Crystal	Symmetry	Method	Result
InGa₃S₅	R32, no. 155	r2SCAN+rVV10	rigidity modulus 20 GPa; Young's modulus 50 GPa
Li2CuSnBS5	C2221	r2SCANh	heat of formation -0.78 eV per atom